First-principles data

Task: estimate the r²SCAN result for the L21 Ni2ZnGe(110) surface (non-spin-polarized).
Answer: surface energy 1.15 J/m²

Q: What does r²SCAN give for triclinic Mg9In14GeS32 in P1, No. 1?
A: The calculated band gap is 0.55 eV.

Q: What does G0W0 with the Bethe-Salpeter equation (from r²SCAN) give for rhombohedral HfSnO3 in R-3, No. 148 (remark: estimated for the indirect exciton, with the direct one at 4.65 eV)?
A: The calculated optical gap by G0W0 and the Bethe-Salpeter equation is 3.50 eV.

Q: What does r²SCAN+rVV10 give for rhombohedral LiZnSnSbO6 in R3, No. 146?
A: The electrons' distance to the next band at their edge is 3.62 eV, the holes' least distance to the next band, among the states near their edge is 0.13 eV, the hole mass in the lightest direction is 1.72 mₑ, the hole mass in the heaviest direction is 5.34 mₑ, the distance from the holes' edge to the other spin's is 0.00 eV and the holes' distance to the next band at their edge is 0.34 eV.